DFT results

Calculations on vacancy-compensated Ti-doped rocksalt Al<sub>0.67</sub>Sc<sub>0.33</sub>N (Ti on 12.5% and vacancies on 4.17% of all cation sites) (σ = 0, single SQS configuration, Al<sub>24</sub>Sc<sub>16</sub>Ti<sub>6</sub>N<sub>48</sub>) with r2SCAN+rVV10 (remark: the same calculation in HSE06 missed its lab check) yield a calculated band gap (counting any defect levels) of 0.53 eV.